DFT results

Calculations on a B0.6Si0.4N1.13 gate dielectric on 3C-SiC with DFT (r2SCAN) (remark: a learned potential made the glass; this method failed its lab check) yield a mass density of the insulator of 2.319 g/cm^3 and an optical dielectric constant of the insulator of 3.559.